PBEsol on HSE06 geometries predicts that the (La_Zr + Hf_Zr) complex in monoclinic ZrO2 (charge 0, spin 1/2, about C1 symmetry, nucleus: Zr with 7 O at 2.01 to 2.35 Å, 2.12 Å from the atom with the most spin) (remark: a lower, rearranged state exists; the isotropic part lacks core polarization) has a ⁹¹Zr anisotropic hyperfine coupling constant b (A∥ = a + 2b) of -1.22 MHz.
DD-PBE0 on HSE06 geometries gives Ag_Hf in ZrHfO4 (Pc) (polar orthorhombic phase, Hf and Zr in alternate (001) planes, charge +1, spin 1, about C1 symmetry, nucleus: Zr with 7 O at 2.02 to 2.26 Å, 4.37 Å from the atom with the most spin) (remark: hardly checked against measurements for such a metal; a lower, rearranged state exists; the isotropic part lacks core polarization) a ⁹¹Zr anisotropic hyperfine coupling constant b (A∥ = a + 2b) of -0.38 MHz.